Calculated properties

DFT-PBEsol gives a neutral Te_Bi center in a sheet of GeBi2Te4 (+1% equibiaxial in-plane strain on a 28-atom cell, with the pure elements as reservoirs) a defect formation energy of 1.32 eV. DFT-PBEsol predicts that Cd substituting for Cu (next to 3 Al, 6 Cu and 3 Pt) in PtCu4Al2 in R3m (25% Cd) has a lattice parameter a of 2.747 Å, a c-axis lattice parameter of 46.63 Å, an average bond length at the dopant site (12 nearest neighbors) of 2.895 Å and a ΔV_atom/V_atom of 11.01 %. DFT (LDA) predicts that a neutral Ga_Li center in NaTl-type GaLi (supercell size: 32 atoms, chemical potential limit: Li-rich) (remark: doubtful: it includes the strain energy of another functional's geometry) has a defect formation energy of 1.95 eV. WC gives a neutral V_Si center in B20 nickel monosilicide in P2_13 (supercell size: 32 atoms, chemical potential limit: Ni-rich) (remark: doubtful: it includes the strain energy of another functional's geometry) a defect formation energy of -1.20 eV. DFT-PBE predicts that Ga substituting for Ni in PtNiCu6 in P4/mmm (1 in 4) has a lattice parameter a of 3.681 Å, a c-axis lattice parameter of 7.299 Å, an average bond length at the dopant site (12 nearest neighbors) of 2.590 Å and a ΔV_atom/V_atom of 0.986 %. Experiment gives MoS2 (P63/mmc) an electron affinity of 4 eV. DFT (LDA) gives an isolated sheet of rhombohedral moly disulfide (5 ML) (remark: doubtful) an EA of 4.28 eV. DFT-PBEsol gives MoCoSi4 in Cmmm a volume per atom of 12.7 Å3/atom. mBJ predicts that a neutral O vacancy (site 4 of 8) in MgZnAl4O8 in Cm (28-atom cell) has a calculated widest band gap in the vicinity of the Fermi level of 3.507 eV and a calculated occupied-unoccupied gap of 3.507 eV. DFT-PBEsol gives Cl substituting for P in ThCr2Si2-type LaCo2P2 in I4/mmm (10% Cl) a DOS near E_F (about ±0.4 eV) of 0.794 states/eV per atom. PET-OMat-S (machine-learned potential) predicts that a (001)-oriented Ti2GeSi3 surface in P2/c (6.4 Å thick) has a surface energy γ of 1.60 J m-2. PBE+D3(BJ) gives NbTaTe4 in P-6m2 (remark: doubtful) a DOS near E_F (about ±0.4 eV) of 0.771 states/eV per atom. DFT-PBE gives Cu substituting for Ni in FeNiB2 in Amm2 (1 in 6) a substitutional energy of 1.21 eV. DFT (LDA) gives CrMoW2C4 in Pmm2 a DOS near E_F (about ±0.4 eV) of 0.249 states/eV per atom. DFT-PBE predicts that a neutral B_i center in Nb2CN in P-3m1 (48-atom supercell) has a DOS near E_F (about ±0.4 eV) of 0.355 states/eV per atom. PBEsol+D3(BJ) gives a Te_Br center in potassium bromide in Pm-3m (1-in-16 replacement) (remark: doubtful: it includes the strain energy of another functional's geometry) a substitutional energy of 3.75 eV. DFT-PBE gives a neutral Li_i center in lanthanum gadolinium oxide in P3m1 (+1% biaxial (0001) strain, 30-atom supercell, elemental reference states) a defect formation energy of 1.10 eV.